DFT results

| Crystal | System | Method | Remark | Result |
|---|---|---|---|---|
| SrRuO3(001)/wz-GaN(0001)/SrRuO3(001) heterostructure in short circuit with RuO2 electrode termination at both interfaces | 8 cation planes thick, cubic perovskite SrRuO3 strained to fit the film, single domain, planes counted from the interface that the polarization points away from | r2SCAN+rVV10 | not checked against measurements; an electrode reconstructed; an interface reacted | N(EF) in cation plane 1 0.047 per eV per cation; N(EF) in cation plane 2 0.0066 per eV per cation; N(EF) in cation plane 3 0.0012 per eV per cation; N(EF) in cation plane 4 0.00025 per eV per cation; N(EF) in cation plane 5 0.00017 per eV per cation; N(EF) in cation plane 6 0.00075 per eV per cation |
| Ge dangling bond with three Ge back-bonds in the near-interface region of Ge(001) covered by GeO2 | 0.9 Å into the Ge from interface 1, total charge 0, reaction: Ge-F + H2O → Ge-OH + HF | r2SCAN | one path at one site in one model; HSE06 and r2SCAN have different tops; not checked against measurements | transition state (TS) energy with the non-interacting neutral passivated defect and H2O gas molecule as the reference 0.61 eV |
| amorphous oxide of In and Ga in the atomic ratio 1:1 | H atom (of a hydroxyl; nearest O at 1.040 and 1.44 Å; its O has Ga at 1.89 Å (which has 4 O), In at 2.16 Å (5 O), In at 2.61 Å (6 O)) at interstitial H (charge +1; as a hydroxyl; nearest metals Ga at 2.4 Å, Ga at 2.7 Å, In at 2.8 Å, In at 2.8 Å and In at 2.8 Å) | HSE06 on r2SCAN geometries | such values missed their lab check, which had only other elements; a learned potential made the glass | ²H quadrupolar coupling constant (C_Q) 0.115 MHz; electric-field-gradient (EFG) asymmetry η 0.10 |
| a-InGaZnO (In:Ga:Zn = 2:1:3) | In atom (bonded to 6 O at 2.08 to 2.41 Å), undefected host, quenched structure no. 5 | LAK on r2SCAN geometries | such values missed their lab check, which had only other elements; a learned potential made the glass | ¹¹⁵In NQCC (C_Q) 180 MHz |
| bixbyite In2O3 | Sn–O defect pair (Sn_In–O_i), ground-state configuration in each charge state | HSE06 | the pair may not be bound; not checked against measurements | (2+/+) CTL above the VBM 0.41 eV; pressure coefficient of ε(+2/+1) − EV -19 meV/GPa; linear pressure coefficient of E_CBM − ε(+2/+1) 56 meV/GPa |
| homogeneous gas-phase protolytic reaction between Nb(CH3O)Cl4 and CH3OH producing Nb(CH3O)2Cl3 and HCl | - | transition-state theory with Eckart tunneling on PBE0-D3(BJ)//ωB97X-D3(BJ) | the same calculation in ωB97M-V missed its lab check on rates; overstated, as the saddle lies below the reactants | log10 k at 100 °C (high-pressure limit, k in cm³ molecule⁻¹ s⁻¹) -14.1; log10 k at 200 °C (high-pressure limit, k in cm³ molecule⁻¹ s⁻¹) -14.2; log10 k at 300 °C (high-pressure limit, k in cm³ molecule⁻¹ s⁻¹) -14.2; log10 k at 400 °C (high-pressure limit, k in cm³ molecule⁻¹ s⁻¹) -14.2 |
| gas-phase abstraction Ru(cod)(CO)3 + OH → Ru(cyclo[CH2CH2CHCHCH2CHCHCH])(CO)3 + H2O | cod: 1,5-cyclooctadiene | transition-state theory with Eckart tunneling on PBE0-D3(BJ)//ωB97X-D3(BJ) | not checked against measurements; overstated, as the saddle lies below the reactants | log10 k at 100 °C (high-pressure limit, k in cm³ molecule⁻¹ s⁻¹) -9.9; log10 k at 200 °C (high-pressure limit, k in cm³ molecule⁻¹ s⁻¹) -10.5; log10 k at 300 °C (high-pressure limit, k in cm³ molecule⁻¹ s⁻¹) -10.9; log10 k at 400 °C (high-pressure limit, k in cm³ molecule⁻¹ s⁻¹) -11.1 |
| amorphous oxide of In and Ga in the atomic ratio 2:1 | O atom (bonded to 3 In; 2.44 Å from the defect) at an O vacancy (charge +2; the missing O was bonded to 2 In and 1 Ga; nearest metals Ga at 1.9 Å, In at 2.5 Å, In at 2.8 Å, In at 3.2 Å and In at 3.6 Å) | HSE06 on r2SCAN geometries | such values missed their lab check; a learned potential made the glass; includes a lasting rearrangement of the glass | nuclear quadrupole coupling constant C_Q of ¹⁷O 3.33 MHz |